Simulation summary

Q: What does DFT (PBE) give for AlBN2 (P3m1) (remark: without LO-TO splitting)?
A: The highest-frequency Γ mode without LO–TO splitting is 1003 cm-1.

Task: estimate the DFT (PBEsol) result for CdHgZn₂S₄ (P3m1).
Answer: a-axis length 3.944 Å, c 13.11 Å, mass density 5.380 g/cm3, mean distance to the closest neighbouring atom 2.377 Å, distance from mercury to the closest atom in its first coordination shell 2.508 Å and longest Hg bond length in the first coordination shell 2.514 Å

Task: estimate the r2SCAN meta-GGA result for beta-pyrochlore CsOs₂O₆.
Answer: electronic DOS in a window of about ±0.4 eV centered on the Fermi energy 0.581 states/eV per atom

Q: What does PBE+D3(BJ) give for WMo3S7Se (P3m1) (+1% biaxial strain in the (0001) plane)?
A: The hole effective mass (harmonic mean over directions) is 0.853 m_e, the strain energy is 3.004 meV per atom and the half-trace of the in-plane stress tensor (compression negative) is 2.687 GPa.

Q: What does WC give for Pb₃VN₃ (Cmcm)?
A: The electronic DOS in a window of about ±0.4 eV centered on the Fermi energy is 0.320 states/eV per atom.

Task: estimate the DFT (PBEsol) result for ZrTiS₄ (P2₁/m).
Answer: mass density 4.045 g/cm3, mean distance to the closest neighbouring atom 2.466 Å, a-axis length 6.404 Å, b-axis lattice constant 3.655 Å, c 9.869 Å and angle β between the conventional lattice vectors a and c 108.2 °

Q: What does MACE-MPA-0 (machine-learned potential) give for In4PAs3 (Pc) (remark: without LO-TO splitting)?
A: The highest-frequency Γ mode without LO–TO splitting is 301 cm-1.

Q: What does r2SCAN meta-GGA give for ThCN (C2/m)?
A: The static εr is 19.

Q: What does WC give for BaAlBO₃F₂ (P6̄2c) (+1.5% uniaxial deformation along [0001], cell otherwise fixed) (remark: doubtful)?
A: The hole effective mass (harmonic mean over directions) is 5.162 m_e.

Task: estimate the HSE03 result for GeSb₂Te₄ (R3m) (remark: doubtful: the step to a band edge, which was taken from another method's bands, may not hold here).
Answer: calculated electronic band gap 0.3 eV

Q: What does SevenNet-0 (machine-learned potential) give for Pb₂ZrNbO₆ (P4mm)?
A: The ΔE relative to Fm3̄m is -8.74 meV per atom.

Task: estimate the HSE06@PBE result for GeSi₅N₈ (Pm) (under +2.25% shear between [010] and [001]).
Answer: calculated electronic band gap 5.6 eV

Task: estimate the DFT-LDA result for SiSn (Fm-3m) (remark: doubtful: the k-mesh, or the interpolation on it, may be too coarse).
Answer: electronic DOS in a window of about ±0.2 eV centered on the Fermi energy 0.517 states/eV per atom and Fermi velocity averaged over the Fermi surface 12.98 10⁵ m/s

Task: estimate the vdW-DF-cx result for RuCoPtNi (Pmmm).
Answer: average volume per atom 12 A^3/atom

Q: What does HSE06@PBE give for a nanosheet of CdBr₂ (using the CdCl₂ cell parameters)?
A: The calculated electronic band gap is 4.4 eV.

Q: What does SevenNet-0 (machine-learned potential) give for SnSiGe₂ (Pm) (+0.75% isotropic strain within the (100) plane)?
A: The strain energy is 0.553 meV per atom and the half-trace of the in-plane stress tensor (compression negative) is 0.464 GPa.